First-principles data

PBEsol run on ZrSnO4 (zirconium tin oxide) in I-4m2, tetragonal, +1.6% biaxial strain parallel to (001) finished: lowest optical phonon frequency at Γ (imaginary shown as negative) = 135.8 cm^-1, mean κ_lat (T = 300 K) = 17.97 W/m·K, κL (⊥ c, 300 K) = 21.49 W/m·K, κL,c(300 K) = 10.91 W/m·K, mean κ_lat of the monoisotopic crystal at T = 300 K = 18.30 W/m·K
rVV10 run on RuO4 (ruthenium tetroxide) in C2/c, monoclinic finished: lowest optical phonon frequency at Γ (imaginary shown as negative) = 48.84 cm^-1
r²SCAN run on W-Ir-Ni compound W2IrNi in Pmm2, orthorhombic, uniaxially strained by -3% along [100] finished: lowest optical phonon frequency at Γ (imaginary shown as negative) = 89.59 cm^-1
PBEsol run on CsLaS2 (cesium lanthanum sulfide) in P63/mmc, hexagonal finished: lowest optical phonon frequency at Γ (imaginary shown as negative) = 36.61 cm^-1
r²SCAN run on Cd2SnGeAs4 in I-4 finished: lowest optical phonon frequency at Γ (imaginary shown as negative) = 45.37 cm^-1, mean κ_lat (T = 300 K) = 7.546 W/m·K, κL (⊥ c, 300 K) = 7.684 W/m·K, κL,c(300 K) = 7.269 W/m·K, mean κ_lat of the monoisotopic crystal at T = 300 K = 7.641 W/m·K
MEAM (force field) run on L12 Ni3Mn in Pm-3m, cubic finished: lowest optical phonon frequency at Γ (imaginary shown as negative) = 212.7 cm^-1
r²SCAN run on SrVF6 (strontium vanadium fluoride) in R-3m, rhombohedral, under biaxial strain of +2% in the (11-20) plane, other dimensions fixed finished: lowest optical phonon frequency at Γ (imaginary shown as negative) = -224.8 cm^-1
PET-OMat-S+D3(BJ) (machine-learned potential) run on CuAgB2S4 in I-4 finished: lowest optical phonon frequency at Γ (imaginary shown as negative) = 62.00 cm^-1
r²SCAN run on LiTaF6 (lithium hexafluorotantalate) in Fm-3m, cubic finished: lowest optical phonon frequency at Γ (imaginary shown as negative) = -32.88 cm^-1, direction-averaged optical dielectric constant = 1.988, directionally averaged long-wavelength refractive index = 1.410, birefringence Δn (ne − no) = 0.000
MACE-MPA-0+D3(BJ) (machine-learned potential) run on BeTe (beryllium telluride) in F-43m, cubic, strained +1.5% in shear between [110] and [001] finished: lowest optical phonon frequency at Γ (imaginary shown as negative) = 480.4 cm^-1
LC-ωPBE run on TlYSSe in P-6m2, hexagonal, uniaxially strained by -3.6% along [0001] finished: lowest optical phonon frequency at Γ (imaginary shown as negative) = 37.43 cm^-1
PET-OMat-S (machine-learned potential) run on YHfGe (yttrium hafnium germanide) in P4/nmm, tetragonal finished: lowest optical phonon frequency at Γ (imaginary shown as negative) = 98.62 cm^-1
r²SCAN run on Mg3Cd2ZnSe6 in P3m1 finished: lowest optical phonon frequency at Γ (imaginary shown as negative) = 25.13 cm^-1, mean κ_lat (T = 300 K) = 5.745 W/m·K, κL (⊥ c, 300 K) = 6.853 W/m·K, mean κ_lat of the monoisotopic crystal at T = 300 K = 5.960 W/m·K
PBEsol run on MnCo2Ge (manganese cobalt germanide) in Fm-3m, cubic, uniaxially strained by +0.8% along [111] finished: lowest optical phonon frequency at Γ (imaginary shown as negative) = 215.9 cm^-1
r²SCAN run on FeSb2 (iron diantimonide) in I4/mcm, tetragonal finished: lowest optical phonon frequency at Γ (imaginary shown as negative) = 70.00 cm^-1
PBEsol run on tetragonal WO3 in P4/ncc finished: lowest optical phonon frequency at Γ (imaginary shown as negative) = -136.6 cm^-1